rhombohedral barium metatitanate
functional: r²SCAN
net magnetic moment μ: 0.00 μB per atom

Cd2FeSbO6 (P21/c)
functional: r²SCAN
net magnetic moment μ: 0.00 μB per atom

SrCaYBiO6 (P21)
functional: r²SCAN
net magnetic moment μ: 0.00 μB per atom

Al4 C5 Ta2 (No. 166)
functional: r²SCAN
net magnetic moment μ: 0.00 μB per atom

Ba1 Gd1 Pd4 Si4 (No. 123)
functional: r²SCAN
net magnetic moment μ: 0.00 μB per atom

Mn8 Sn5 (No. 62)
functional: r²SCAN
remark: the magnetic order is undecided
net magnetic moment μ: 0.01 μB per atom

Ca3SbN (Pm-3m)
functional: r²SCAN
net magnetic moment μ: 0.00 μB per atom

Co4 P4 Sc3 (No. 71)
functional: r²SCAN
net magnetic moment μ: 0.00 μB per atom